formula  symmetry  functional  remark  mixing energy relative to CsIBr2 and RbIBr2 in the R-3m structure [meV atom⁻¹]
CsRb2I3Br6  C2/m  r2SCAN meta-GGA  -  0.392
Cs2RbI3Br6  C2/m  vdW-DF-cx  doubtful: it includes the strain energy of another functional's geometry  0.217